DFT results

| compound | space group | case | functional | remark | result |
|---|---|---|---|---|---|
| ordered Ta0.5Nb0.5Al3 | No. 12 | - | MACE-MPA-0 (machine-learned potential) | - | compression modulus 161 GPa |
| Ge2Si | C2/m | (100) surface, 17.8 Å film, hydrogen-capped | r²SCAN | - | calculated lowest direct band-gap energy E_dir 1.090 eV |
| MgMn2O4 | No. 88 | point defect N_O, 12.5% N | mBJ | not the ground state | total magnetic moment per cell 13 μB |
| HfWO4 (101) surface | No. 123 | 5.8 Å film | PET-OMat-S (machine-learned potential) | - | surface energy 1.0 J/m2 |